{"compound": "MgCo2Ge", "space_group": "P4/mmm, no. 123", "method": "PBEsol", "density [g/cm³]": 7.456, "mean distance to the nearest neighbour [Å]": 2.497, "lattice constant a [Å]": 3.995, "lattice constant c [Å]": 2.997, "mean distance from the Ge site to its 14 nearest neighbours [Å]": 2.662}
{"compound": "LuTaO4", "space_group": "Cmc2_1, no. 36", "method": "r²SCAN", "density [g/cm³]": 8.902, "mean distance to the nearest neighbour [Å]": 1.994, "lattice constant a [Å]": 3.819, "lattice constant b [Å]": 15.31, "lattice constant c [Å]": 5.360, "mean distance from the Lu site to its 9 nearest neighbours [Å]": 2.569, "measured": "LuTaO4 (phase not stated): density 9.75 g/cm³"}
{"compound": "ZrNb3Se8", "space_group": "R-3m, no. 166", "method": "r2SCAN+rVV10", "density [g/cm³]": 5.891, "mean distance to the nearest neighbour [Å]": 2.617, "lattice constant a [Å]": 7.121, "lattice constant c [Å]": 19.29, "mean distance from the Nb site to its 6 nearest neighbours [Å]": 2.613}
{"compound": "SrTaNO2", "space_group": "P4mm", "method": "HSE06", "density [g/cm³]": 7.768, "mean distance to the nearest neighbour [Å]": 2.078, "lattice constant a [Å]": 3.965, "lattice constant c [Å]": 4.277, "mean distance from the Sr site to its 8 nearest neighbours [Å]": 2.753}
{"compound": "CaNiOS", "space_group": "Cmc2_1, no. 36", "method": "r²SCAN", "density [g/cm³]": 3.885, "mean distance to the nearest neighbour [Å]": 2.055, "lattice constant a [Å]": 3.715, "lattice constant b [Å]": 6.451, "lattice constant c [Å]": 10.47, "mean distance from the Ni site to its first shell of neighbours [Å]": 1.884}
{"compound": "Ba3Ag2Bi4", "space_group": "C2/m, no. 12", "method": "PBEsol", "density [g/cm³]": 7.910, "mean distance to the nearest neighbour [Å]": 3.067, "lattice constant a [Å]": 12.87, "lattice constant b [Å]": 5.015, "lattice constant c [Å]": 9.844, "β of the conventional cell [°]": 104.7}
{"compound": "CrPtF6", "space_group": "P-1, no. 2", "system": "AFM stacking of FM (010) layers", "method": "PBEsol", "density [g/cm³]": 6.085, "mean distance to the nearest neighbour [Å]": 1.893}
{"compound": "CdPtAu6", "space_group": "I4/mmm, no. 139", "method": "r²SCAN", "density [g/cm³]": 17.67, "mean distance to the nearest neighbour [Å]": 2.896, "lattice constant a [Å]": 4.114, "lattice constant c [Å]": 16.53, "mean distance from the Cd site to its 12 nearest neighbours [Å]": 2.904}